Calculated properties

At the HSE06 ΔSCF on r2SCAN geometries level, the nearest metal to an H on metal at an O vacancy holding two H (charge 0) in InGaZnO4 (amorphous, quench rate = 3 K/ps) (remark: not checked against measurements; a learned potential made the glass; some sites include a lasting rearrangement of the glass) shows a core-level Ga 2p binding-energy shift (relative to its element's mean in the defect-free film, mean over 5 sites where that is Ga) of -0.01 eV, a core-level Ga 2p binding-energy shift (relative to its element's mean in the defect-free film, lowest of 5 sites where that is Ga) of -0.19 eV, a core-level Ga 2p binding-energy shift (relative to its element's mean in the defect-free film, highest of 5 sites where that is Ga) of 0.22 eV, a scatter (1σ) of the core-level Ga 2p binding-energy shift (over 5 sites where that is Ga) of 0.15 eV, a core-level In 3d binding-energy shift (relative to its element's mean in the defect-free film, mean over 5 sites where that is In) of -0.01 eV and a core-level In 3d binding-energy shift (relative to its element's mean in the defect-free film, lowest of 5 sites where that is In) of -0.32 eV.

At the scalar-relativistic r2SCAN level, the isolated neutral C–Mo diatomic system (lowest electronic state identified) shows an energy of the next electron configuration found above the lowest (0.3 Å apart) of 0.27 eV, an energy of the next electron configuration found above the lowest (0.35 Å apart) of 0.39 eV, an energy of the next electron configuration found above the lowest (0.4 Å apart) of 0.53 eV, an energy of the next electron configuration found above the lowest (0.45 Å apart) of 0.56 eV, an energy of the next electron configuration found above the lowest (0.5 Å apart) of 0.49 eV and an energy of the next electron configuration found above the lowest (0.6 Å apart) of 0.19 eV.